First-principles data

| crystal | case | functional | remark | result |
|---|---|---|---|---|
| *HCOOH → *COOH + *H on C₆H₆*-precovered Mo(321), 1.2 C₆H₆* nm⁻² | 1.67 nm² cell | harmonic transition-state theory on RPBE//rev-vdW-DF2 | any barrier to entering the layer is left out | common logarithm of the reaction probability per surface collision from the gas phase at 300 °C, layer blocking not included 0.0 |
| layered hexagonal (held flat) GaN with Mg on 4.17% of the cation sites and Ge on 4.17% of the cation sites | stress-free, one quasi-random Ga44Mg2Ge2N48 cell | HSE06 on r2SCAN+rVV10 geometries | not checked against measurements | E − Ewz 470.7 meV per formula unit |